Computed values

formula & space group & case & method & remark & ionization energy [eV] \\
\hline
orthorhombic VSnO$_4$ & Cmmm, no. 65 & (100)-oriented surface, 13.0 Å thin film & PW91 & - & 6.67 \\
tetragonal GeSi$_5$ & I$\bar{4}$m2, no. 119 & (100)-oriented surface, hydrogen-terminated film, 5.8 Å thick & GGA-PBEsol & - & 4.77 \\
AsSbCl3I3 & P3 & sheet, 1 layer & LDA & doubtful & 6.98 \\
Pt2Se3Te & P3m1 & sheet, 1 layer & PBE+D3(BJ) & doubtful & 4.97 \\
InSbSeTe2 & R3m & sheet, 1 layer & revPBE+D3(BJ) & doubtful & 5.34 \\
monoclinic InGaO$_3$ & - & (100)-oriented surface, 12.7 Å thin film & HSE & - & 7.80 \\
tetragonal PbSnO$_2$ & P4mm, no. 99 & nanosheet, 3-layer & r2SCAN+rVV10 & doubtful & 5.77 \\
rhombohedral YOF & - & (0001)-oriented surface, 18.8 Å thin film & LAK & - & 6.71 \\